{"compound": "nickel hexathiohypodiphosphate (NiPS3)", "space_group": "C2/m", "system": "freestanding sheet, 2-layer", "method": "PBE+D3(BJ)", "remark": "not the ground state", "N(E) within ~0.2 eV of E_F [states/eV per atom]": 0.246, "spin polarization around the Fermi energy [%]": -3.22, "maximum local spin moment [μ_B]": 1.233}
{"compound": "hexagonal diamond Sn", "space_group": "P63/mmc", "system": "(0001) surface, 18.9 Å film, hydrogen-capped", "method": "r2SCAN", "remark": "doubtful", "N(E) within ~0.2 eV of E_F [states/eV per atom]": 0.016}
{"compound": "ditantalum boride (Ta2B)", "space_group": "Pbcn", "system": "(001) surface, 11.3 Å slab", "method": "PBE", "N(E) within ~0.2 eV of E_F [states/eV per atom]": 0.575}
{"compound": "LaFeSi(100) surface", "space_group": "P4/nmm", "system": "8.1 Å slab", "method": "vdW-DF-C09", "N(E) within ~0.2 eV of E_F [states/eV per atom]": 1.265}
{"compound": "PtNiGeSi(010) surface", "space_group": "P21/m", "system": "3.6 Å slab", "method": "PBEsol", "remark": "doubtful", "N(E) within ~0.2 eV of E_F [states/eV per atom]": 0.367}
{"compound": "platinum diantimonide (PtSb2)", "space_group": "P-3m1", "system": "(11-20) surface, 7.9 Å slab", "method": "PBEsol", "N(E) within ~0.2 eV of E_F [states/eV per atom]": 0.637}
{"compound": "aluminium (Al)", "system": "slab cut parallel to the (001) plane, roughly 10 Å in thickness, outermost Al sites occupied by In", "method": "LDA", "N(E) within ~0.2 eV of E_F [states/eV per atom]": 0.399}
{"compound": "NbMoN2", "space_group": "P-6m2", "method": "PBEsol", "N(E) within ~0.2 eV of E_F [states/eV per atom]": 0.442, "Fermi velocity averaged over the Fermi surface [10⁵ m/s]": 4.009, "G_VRH [GPa]": 156.7, "polycrystalline Young's modulus (Hill) [GPa]": 409.7, "C11 [GPa]": 607.0, "C12 [GPa]": 240.6}